Simulation summary

formula; space group; case; method; calculated energy band gap [eV]
In2GeSiO7; Cm; +1.6% biaxial strain in the (100) plane; HSE06@PBE; 4.15
rocksalt lutetium monotelluride; -; -; r2SCAN+D4; 0.00
rhombohedral RbLaAsCl; #160; (0001) plane strained biaxially by +0.5%; PBE+D3(BJ); 1.86
InGaAlN3; P3m1; -; rSCAN; 1.23